Q: What does r2SCAN give for a Re-for-Ti substitution (Re_Ti) in TiSi2 (P3_212) (1 in 9)?
A: The DOS near EF (about ±0.4 eV) is 0.321 states/eV per atom.

Q: What does HSE06 give for LiBaSr3B3N6 (R-3m)?
A: The cell volume per atom is 15.3 Å^3/atom.

Task: estimate the HSEsol result for a (1 1 0)-oriented surface of LiCaCoH6 (F-43m) (9.4 Å film).
Answer: calculated band-gap energy 4.19 eV

Q: What does LDA give for Zr substituting for Sr in SrCu2O2 (I41/amd) (1 in 6)?
A: The calculated gap between the highest occupied and lowest unoccupied levels is 0.274 eV.

Q: What does sX-LDA give for Mg2Cd2S3Te (P3m1)?
A: The calculated band-gap energy is 0.60 eV.

Task: estimate the r2SCAN result for PbSiGe2 (Amm2).
Answer: DOS near EF (about ±0.4 eV) 0.084 states/eV per atom

Q: What does PET-OMat-S+D3(BJ) (machine-learned potential) give for S substituting for Se (6-fold site) in rhombohedral Bi2Se3 (R-3m) (1 in 21)?
A: The ΔE_sub is -0.17 eV.

Task: estimate the r2SCAN result for a (11-20)-oriented surface of SnGeSeTe (R3m) (6.3 Å film).
Answer: calculated band-gap energy 0.73 eV